DFT results

A two-dimensional (2D) nanosheet of molybdite (MoO3) (2 layers thick) was studied in rev-vdW-DF2, where its hole mass (harmonic mean over directions) equals 1.195 m_e. In2AlGaO6 (Cm) was studied in PBEsol (remark: doubtful), where its hole mass (harmonic mean over directions) equals 8.059 m_e. NaLiMg2F6 (Amm2) was studied in r2SCAN, where its hole mass (harmonic mean over directions) equals 2.283 m_e. A two-dimensional (2D) nanosheet of Mn2AsPS6 was studied in PBEsol (remark: doubtful: the gap is so narrow that the bands may be inverted), where its hole mass (harmonic mean over directions) equals 9.236 m_e. A two-dimensional (2D) nanosheet of BiSbTe3 (P2/m) (2 layers thick) was studied in PBEsol+D3(BJ), where its hole mass (harmonic mean over directions) equals 0.190 m_e. Within r2SCAN, a two-dimensional (2D) nanosheet of Sn3TeSe5 is found to have a hole mass (harmonic mean over directions) of 0.400 m_e. SiC3 (Fmm2) was studied in LDA, where its hole mass (harmonic mean over directions) equals 0.495 m_e, its highest zone-centre vibration of the computed cell equals 1109 cm⁻¹ and its energy of mixing from Si and C in the I4/mmm structure equals 297.5 meV/atom. Fe2TeSO8F2 (C2) was studied in PBE (remark: not the ground state; doubtful), where its hole mass (harmonic mean over directions) equals 1.260 m_e. GaAl2B5N8 (Pm) was studied in PBEsol, where its hole mass (harmonic mean over directions) equals 1.075 m_e, its shear modulus (Hill average) equals 173.9 GPa, its Young's modulus (Hill average) equals 431.0 GPa, its Poisson's ratio (Hill average) equals 0.239, its Vickers hardness (empirical estimate) equals 26.26 GPa and its longitudinal speed of sound in a polycrystal equals 11.38 km/s. Within PBEsol, Mg2TiSnO6 (R3) is found to have a hole mass (harmonic mean over directions) of 1.575 m_e. LuInTa2O8 (P2) was studied in PBEsol (remark: doubtful), where its hole mass (harmonic mean over directions) equals 1.561 m_e. Within LDA, PbBr2 (Pnma) is found to have a hole mass (harmonic mean over directions) of 1.065 m_e. MgSnZn8O10 (P-4) was studied in mBJ (remark: doubtful), where its hole mass (harmonic mean over directions) equals 2.681 m_e. cubic CsPbI3 was studied in LDA, where its hole mass (harmonic mean over directions) equals 0.134 m_e. LiPbOI (C2/m) was studied in PBE (remark: doubtful), where its hole mass (harmonic mean over directions) equals 2.116 m_e. MgCdZnS3 (Cmc21) was studied in PBE+D3(BJ), where its hole mass (harmonic mean over directions) equals 0.578 m_e. Within GLLB-SC, HfGeSiN4 (P21/m) (remark: doubtful) is found to have a hole mass (harmonic mean over directions) of 2.075 m_e. Within PBEsol, Sc2In2AlN5 (Imm2) (remark: doubtful) is found to have a hole mass (harmonic mean over directions) of 0.559 m_e. Within r2SCAN, VCoSi (F-43m) (remark: doubtful) is found to have a hole mass (harmonic mean over directions) of 0.726 m_e. CdZn5S4TeSe (Cm) was studied in PBE+D3(BJ) (remark: doubtful), where its hole mass (harmonic mean over directions) equals 0.320 m_e. Zn6P3I2Br (P31m) was studied in PBEsol (remark: doubtful), where its hole mass (harmonic mean over directions) equals 0.241 m_e. Within AM05, Cd2MgSeTe2 (P3m1) is found to have a hole mass (harmonic mean over directions) of 0.260 m_e. Within PBEsol, YLuAl2O6 (R32) is found to have a hole mass (harmonic mean over directions) of 0.876 m_e and a highest zone-centre vibration of the computed cell of 768.0 cm⁻¹. Within rev-vdW-DF2, Al2Ga2NAs3 (C2) is found to have a hole mass (harmonic mean over directions) of 0.110 m_e. AlVC2 (R3m) was studied in PBEsol, where its hole mass (harmonic mean over directions) equals 1.325 m_e, its shear modulus (Hill average) equals 63.61 GPa, its Young's modulus (Hill average) equals 170.0 GPa, its elastic constant C11 equals 284.7 GPa and its elastic constant C12 equals 142.9 GPa. Within revPBE, BaPbLaPO6 (F-43m) (remark: doubtful) is found to have a hole mass (harmonic mean over directions) of 1.986 m_e. Cs2SiCl3F3 (Fmm2) was studied in AM05, where its hole mass (harmonic mean over directions) equals 1.510 m_e. A two-dimensional (2D) nanosheet of PtS2 (P-3m1) (2 layers thick) was studied in optB88-vdW, where its hole mass (harmonic mean over directions) equals 0.500 m_e. Within PBEsol, Cu4OS (P-43m) is found to have a hole mass (harmonic mean over directions) of 0.355 m_e and an elastic constant C44 of -0.83 GPa. A two-dimensional (2D) nanosheet of Sb2OS2 (C2/m) (1-layer-thick film) was studied in optB88-vdW (remark: doubtful), where its hole mass (harmonic mean over directions) equals 2.194 m_e. A two-dimensional (2D) nanosheet of ordered InTe0.5Se0.5 (R3m) (2 layers thick) was studied in PBE+D4, where its hole mass (harmonic mean over directions) equals 1.630 m_e. Within PBEsol, Y3In3GaAlN8 (C222) (remark: doubtful) is found to have a hole mass (harmonic mean over directions) of 0.637 m_e.